Simulation summary

[rev-vdW-DF2] OH adsorbed on the Al/Co termination of CoAl(110): net charge of the adsorbed species by Bader analysis = -0.75 e, work-function difference between the surface with and without the adsorbate, one adsorbate per 0.91 nm² = -0.51 eV, highest harmonic vibrational frequency of the adsorbate = 3675 cm^-1
[rev-vdW-DF2] Al(CH3CH(CH2)CH3)(EtCp) adsorbed on Al-terminated RuAl(100): net charge of the adsorbed species by Bader analysis = -1.10 e, work-function difference between the surface with and without the adsorbate, one adsorbate per 1.61 nm² = -0.09 eV, highest harmonic vibrational frequency of the adsorbate = 3071 cm^-1
[r2SCAN+rVV10] acetic acid adsorbed on Si0.5Ge0.5(100)-(2×1), with one Cl on each dimer atom, coverage 0.82 × 10¹⁴ cm⁻², molecular state (remark: one random arrangement of the alloy): net charge of the adsorbed species by Bader partitioning = -0.01 e, vacuum level shift ΔE_vac due to adsorption = -0.52 eV
[r2SCAN+rVV10] SiMe3(NHSiMe3) adsorbed on bare Pt(111), coverage 0.94 × 10¹⁴ cm⁻², molecular state (remark: at best metastable, as a reacted form is lower in r2SCAN+rVV10): net charge of the adsorbed species by Bader partitioning = 0.10 e, work function change upon adsorption = -0.74 eV
[rev-vdW-DF2] Si-terminated PtSi(011) slab (axes b < a < c) carrying adsorbed SiH3SiH: net charge of the adsorbed species by Bader analysis = 0.39 e, work-function difference between the surface with and without the adsorbate, one adsorbate per 1.58 nm² = -0.09 eV, highest harmonic vibrational frequency of the adsorbate = 2151 cm^-1
[rev-vdW-DF2] SiH3SiH2* on F-precovered Ir(111), 11.6 F nm⁻², cell cross-section 1.03 nm^2 (remark: a bond is so stretched that an adsorbate may be little more than its pieces): net charge of the adsorbed species by Bader analysis = 1.28 e, adsorption-induced work function change = -1.27 eV, highest harmonic vibrational frequency of the adsorbate = 2233 cm^-1
[r2SCAN+rVV10] Ti(C5Me5)(OMe)3 adsorbed on bare C54-TiSi2(001), coverage 0.64 × 10¹⁴ cm⁻², molecular state (remark: partly dissociated, with a bond stretched by over 18%; the thin slab distorts; the surface is metastable, as it has a lower form): net charge of the adsorbed species by Bader partitioning = -0.57 e, work function change upon adsorption = -0.62 eV
[r2SCAN+rVV10] W(CO)6-adsorbed α-quartz SiO2 (0001) surface, 9.7 geminal silanol groups/nm², coverage 0.70 × 10¹⁴ cm⁻², molecular state: net charge of the adsorbed species by Bader partitioning = -0.01 e, vacuum level shift ΔE_vac due to adsorption = -0.07 eV
[r2SCAN+rVV10] InCl3 on bare TiO2 anatase (101), coverage 0.86 × 10¹⁴ cm⁻², molecular state: net charge of the adsorbed species by Bader partitioning = -0.01 e, vacuum level shift ΔE_vac due to adsorption = 0.53 eV
[rev-vdW-DF2] Al(CH3)3 adsorbed on (110)-oriented NiAl with Al/Ni termination after predeposition of 22.4 Ni atoms/nm², cell cross-section 0.94 nm^2 (remark: the surface itself rearranges; the program warned about an electronic state; the layer rearranges into a higher form than its reference, and a lower one may exist; an adsorbed state may be short-lived): net charge of the adsorbed species by Bader analysis = 0.50 e, adsorption-induced work function change = -1.03 eV, highest harmonic vibrational frequency of the adsorbate = 3016 cm^-1
[rev-vdW-DF2] CH3CH2C(C)(O)CHCHC adsorbed on the Rh(211) surface: net charge of the adsorbed species by Bader analysis = -1.03 e, work-function difference between the surface with and without the adsorbate, one adsorbate per 1.07 nm² = -0.47 eV, highest harmonic vibrational frequency of the adsorbate = 3085 cm^-1
[rev-vdW-DF2] CCHCHCHC adsorbed on the Ru(10-11) surface: net charge of the adsorbed species by Bader analysis = -1.09 e, work-function difference between the surface with and without the adsorbate, one adsorbate per 0.93 nm² = -0.60 eV, highest harmonic vibrational frequency of the adsorbate = 3059 cm^-1
[rev-vdW-DF2] Ta(CH3O)3(NH2) adsorbed on the N-terminated (10-11) surface of ε-TaN: net charge of the adsorbed species by Bader analysis = -0.49 e, work-function difference between the surface with and without the adsorbate, one adsorbate per 1.12 nm² = -1.18 eV, highest harmonic vibrational frequency of the adsorbate = 3455 cm^-1
[rev-vdW-DF2] Si-terminated IrSi(011) slab (axes b < a < c) carrying adsorbed Ir(CH2CHCH2)2: net charge of the adsorbed species by Bader analysis = -0.95 e, work-function difference between the surface with and without the adsorbate, one adsorbate per 1.57 nm² = -0.54 eV, highest harmonic vibrational frequency of the adsorbate = 3123 cm^-1
[rev-vdW-DF2] CH3C(CH3)OH adsorbed on the W(110) surface: net charge of the adsorbed species by Bader analysis = -0.46 e, work-function difference between the surface with and without the adsorbate, one adsorbate per 1.14 nm² = -0.72 eV, highest harmonic vibrational frequency of the adsorbate = 3567 cm^-1
[r2SCAN+rVV10] clean beta-phase Ga2O3(010) substrate after H2O adsorption, coverage 0.73 × 10¹⁴ cm⁻², molecular state (remark: the surface is metastable, as it has a lower form): net charge of the adsorbed species by Bader partitioning = 0.03 e, vacuum level shift ΔE_vac due to adsorption = -0.41 eV